DFT results

Q: What does HSE06 give for Fe2Al (space group P-3m1, trigonal)?
A: The calculated band gap is 0.00 eV.

Task: estimate the r2SCAN result for GaAl3BSb5 (space group R3m, rhombohedral) (remark: without LO-TO splitting).
Answer: highest Γ-point phonon frequency 554 cm-1

Task: estimate the LDA result for CsMgBiBr6 (space group P312, trigonal).
Answer: cell volume per atom 37.7 A^3/atom

Task: estimate the PBEsol+SOC result for vanadium nitride (VN) (space group I4/mmm, tetragonal) (at the lattice parameters of FeN).
Answer: DOS within ~0.4 eV of E_F 0.765 states/eV per atom

Task: estimate the r2SCAN result for half-Heusler ZrRhSb.
Answer: cell volume per atom 20.8 A^3/atom

Task: estimate the HSE06 result for vanadium digermanide (VGe2) (space group I4/mmm, tetragonal).
Answer: frequency of the lowest Γ-point optical mode (negative values denote imaginary frequencies) 169.6 cm-1

Task: estimate the r2SCAN result for MgZn4SSe4 (space group R3m) (at 1.5 GPa).
Answer: lattice constant a 3.970 Å, c-axis lattice parameter 48.87 Å, volumetric mass density 4.733 g/cc, average nearest-neighbor distance ⟨d_NN⟩ 2.411 Å, minimum first-shell distance around Zn 2.316 Å and longest Zn–X distance (X = first-shell neighbor) 2.441 Å

Q: What does GFN1-xTB (tight binding) give for ordered Ga0.8Al0.2P (space group Imm2, orthorhombic) (remark: without LO-TO splitting)?
A: The highest Γ-point phonon frequency is 384 cm-1.

Q: What does LDA give for distrontium germanide (Sr2Ge) (space group Fm-3m, cubic) (remark: doubtful: the gap is so narrow that the bands may be inverted)?
A: The hole eff. mass (directional harmonic avg.) is 0.469 m₀.

Task: estimate the PET-MAD-S 1.6 (machine-learned potential) result for BaCuZnAl (space group R3m, rhombohedral).
Answer: frequency of the lowest Γ-point optical mode (negative values denote imaginary frequencies) 64.04 cm-1

Task: estimate the PBEsol result for cubic cesium tantalate.
Answer: bulk modulus K 195 GPa

Task: estimate the HSE06+D3 result for silver cyanide (AgCN) (space group R3m, rhombohedral).
Answer: cell volume per atom 20.2 A^3/atom